First-principles data

borosilicate glass with an atomic ratio B:Si = 4:15 (modeled as Si30B8O72), reaction B-O + HF → B-F + H-O of one molecule with one B-O bond, single site picked for low TS energy, d(B–O) = 1.37 Å, attacked B coordination 3 O, leaving O coordination 1 B + 1 Si, ∠B–O–Si = 124°
functional: r2SCAN on r2SCAN+rVV10 geometries
remark: the same calculation in r2SCAN+rVV10 missed its lab check on reaction energies; the glass is a bond-switching model
reaction energy (from the free gas and the empty glass, negative if favourable): -0.65 eV

Sc-doped, O-deficient Pca2_1 Hf0.5Zr0.5O2 with Sc on 6.25% of cation sites and O vacancies on 1.56% (charge-compensating) plus 3.12% (uncompensated) of the O sites, stress-free, one Hf15Zr15Sc2O61 SQS, monodomain, 1 = long axis, 3 = polarization direction with fluorite as the nonpolar reference
functional: DFT-r2SCAN
remark: not checked against measurements
piezoelectric constant e33: -1.48 C/m²
piezoelectric constant e31: -1.53 C/m²
piezoelectric constant e32: -1.45 C/m²
piezoelectric constant e15: -0.24 C/m²
piezoelectric constant e24: 0.62 C/m²

an extra Mg atom in amorphous SiO2, charge +2, mean over cells
functional: DFT-r2SCAN
remark: not checked against measurements; a learned potential made the glass
barrier to migrate 10 Å from its lowest site: 1.30 eV

polar orthorhombic ZrO2 with both Si substitution (3.12% of cation sites) and uncompensated O-site vacancies (1.56% of O sites), stress-free, one Zr31SiO63 SQS, monodomain, 1 = long axis, 3 = polarization direction with fluorite as the nonpolar reference
functional: r2SCAN+rVV10
remark: not checked against measurements
piezoelectric constant d33: -3.6 pm/V
piezoelectric constant d31: -2.2 pm/V
piezoelectric constant d32: -2.2 pm/V
piezoelectric constant d15: -3.2 pm/V
piezoelectric constant d24: 15.3 pm/V
piezoelectric constant d33,f of a clamped film (along c): -4.93 pm/V

pristine NiAl(110), N atom (bonded to 2 Ni and 3 Al of the surface) of adsorbed atomic N, coverage 1.08 × 10¹⁴ cm⁻²
functional: RPBE ΔSCF on r2SCAN+rVV10 geometries
remark: not checked against measurements; a bond of the surface opens
core-level N 1s binding-energy shift (relative to N bonded to 3 H in gaseous NH3, after adding the adsorbate-free surface's work function): -4.16 eV

amorphous Ta2O5 surface with an OH density of 4.7 nm⁻², reaction O-H* + Ru(dmbd)(CO)3 → O-Ru(CO)3(dmbd·H)* (Ru(dmbd)(CO)3 = tricarbonyl(2,3-dimethylbutadiene)ruthenium), 1.27 nm² slab cell, gas phase at 10 Pa
functional: transition-state theory on rev-vdW-DF2//r2SCAN+rVV10
remark: this method missed its lab check on sticking probabilities; a lower path may exist; one patch of a glass that a learned potential made; the slab has a lower form
Arrhenius activation energy of the reaction from the adsorbed state (250 °C): 0.80 eV
log10 of the rate constant of the reaction from the adsorbed state in s⁻¹ (250 °C): 4.2
log10 of the reverse rate constant in s⁻¹ (250 °C): 5.1
log10 of the forward rate per site in s⁻¹, ignoring the reverse reaction (250 °C): -1.7

amorphous phase of In-Ga-Zn-O with 1:1:4 cation stoichiometry, Zn atom (bonded to 4 O; 3.49 Å from the defect) at an O vacancy (charge +2; the missing O was bonded to 2 Ga and 1 Zn; nearest metals Zn at 2.6 Å, Ga at 3.0 Å, Zn at 3.1 Å, Ga at 3.1 Å and In at 3.1 Å)
functional: DFT-r2SCAN
remark: such values missed their lab check; a learned potential made the glass; includes a lasting rearrangement of the glass
quadrupole coupling C_Q of ⁶⁷Zn: 25.6 MHz
field-gradient asymmetry η: 0.38

alpha-quartz SiO2 (P3221, trigonal), Pt_i, N↑ − N↓ equivalent to 1 μB at q = -1 and 0 μB at q = -2, higher-lying local minimum at q = -2
functional: DFT-HSE06
remark: one charge is never the lowest (negative U); such barriers missed their lab check, and real ones can be far lower
classical capture barrier from the configuration-coordinate curves (electron capture at charge -1): 0.01 eV
Marcus capture barrier (electron capture at charge -1): 0.00 eV

OH-terminated amorphous Al2O3 (7.2 OH nm⁻²), Mo atom (bonded to 6 F, and to O of the surface) of intact adsorbed MoF6, coverage 0.90 × 10¹⁴ cm⁻²
functional: r2SCAN ΔSCF on r2SCAN+rVV10 geometries
remark: its lab check passed, but had no case like this; one small patch, and a learned potential made the glass; the surface is metastable, as it has a lower form; includes a rearrangement of the slab; its calibration, in a metal, may not carry over; at best metastable, as a reacted form is lower; a bond of the surface opens; less sure, as electrons probably drifted into a level that the hole pulls down; functionals disagree widely; less sure for a transition metal in a compound
core-level Mo 3d5/2 binding energy (from the vacuum level of the adsorbate-free surface, calibrated to one measured line): 239.86 eV

polar orthorhombic (Pca21) Hf0.5Zr0.5O2 with Mg on 3.12% of the cation sites and compensating vacancies on 1.56% of the O sites, (111) film at +2% biaxial strain, one quasi-random Zr16Hf15MgO63 cell, uniform polarization reversal with oxygen crossing the cation planes, through Pbcm
functional: DFT (LDA)
remark: the same calculation in r2SCAN+rVV10 missed its lab check; real films switch at far lower fields
intrinsic coercive field from the path's steepest slope (forward): 18.6 MV/cm
intrinsic coercive field from the path's steepest slope (backward): 17.2 MV/cm

non-crystalline HfSiO4, reaction Hf-O + H2O → Hf-OH + H-O of one molecule with one Hf-O bond, for cleavage of one 2.1 Å bond selected for a low transition-state energy, where the attacked Hf has 5 O neighbors and the departing O has 3 Hf neighbors, with angles of 97° and 108° to the bond at that O
functional: PBE0-D3(BJ) on r2SCAN+rVV10 geometries
remark: the same calculation in r2SCAN+rVV10 missed its lab check on reaction energies; a learned potential made the glass; the search is unsure in glasses with a metal; the attacked bond doesn't fully break
reaction energy (from the free gas and the empty glass, negative if favourable): -0.74 eV

Cl⁻ formation from gaseous TaCl5 by electron-induced ion-pair dissociation, leaving TaCl4⁺
functional: CCSD(T)//ωB97X-D3(BJ)
remark: not checked against measurements
thermochemical threshold energy at 0 K: 7.21 eV

WO3 (P21/c), S on O's site, on the 4e site with 2 W neighbours at a mean 1.97 Å
functional: DFT-HSE06
remark: this charge state isn't settled
distance from the S atom to its nearest neighbour, O (charge +6): 1.55 Å
displacement of the S atom from the lattice site (charge +6): 2.04 Å
distance from the S atom to its nearest neighbour, W (charge 0): 2.15 Å
displacement of the S atom from the lattice site (charge 0): 0.68 Å

Ge cluster model Ge(GeH3)2F-GeH3 undergoing Ge-Ge oxidation by peroxyacetic acid in water, etchant conc. 1 M, single-step oxidation, 3 added explicit H₂O
functional: B3LYP-D4/C-PCM
remark: this method missed its lab check; ωB97M-V's barriers for Ge and SiGe are far above those from measured etch rates
Gibbs energy rise at 25 °C (between the two points that set ωB97M-V's barrier): 105.0 kJ/mol

pristine (-111) facet of m-ZrO2, C atom (in C5H7O2; bonded to O and 2 C; one of 2 alike) of reacted acetylacetone (enol) (split into C5H7O2 (on Zr) and H (on O)), coverage 0.75 × 10¹⁴ cm⁻²
functional: PBEsol ΔSCF on r2SCAN+rVV10 geometries
remark: not checked against measurements; other products may be lower
core-level C 1s binding-energy shift (relative to C bonded to O and 2 C in gaseous Hacac, 1.31, 1.38 and 1.49 Å from its heavy neighbours): -0.77 eV

low-density amorphous InGaZnO4 (5.24 g/cm³), O atom (bonded to 1 Ga and 2 Zn at 1.82 to 1.88 Å), defect-free quenched configuration #1
functional: LAK on r2SCAN geometries
remark: such values missed their lab check; a learned potential made the glass
quadrupole coupling C_Q of ¹⁷O: 4.27 MHz